PBE+D4 gives Na2S (P63/mmc) a shear modulus (Hill average) of 9.23 GPa, a Young's modulus (Hill average) of 25.12 GPa, an elastic constant C11 of 53.68 GPa, an elastic constant C12 of 47.86 GPa and an elastic constant C13 of 15.05 GPa.
PBE0@PBE predicts that K2HgF4 (I4/mmm) has a calculated smallest direct gap of 6.156 eV.
LDA predicts that Al3AsSb2 (P3m1) has a lowest optical phonon at the zone centre (negative if imaginary) of 48.21 cm⁻¹.
PBE predicts that K2SnO3 (Pnma) has a calculated band gap of 2.35 eV.